rev-vdW-DF2 run on hydroxylated (101) face of α-cristobalite SiO2 with 4.9 OH nm⁻² present as single silanols, band of the O-H stretch of OH bonded to Hf and Si (one mode per cell) at the reacting site before the step Hf-O-H* + GaMe3 → Hf-O-GaMe2* + CH4 (earlier: HfCl4 binds at O-H and loses Cl as HCl, then H2O replaces the grafted group's Cl with OH, releasing HCl (three times)), simulation cell of 1.6 nm² (remark: such values missed their lab check in r2SCAN+rVV10) finished: harmonic wavenumber = 3574 cm^-1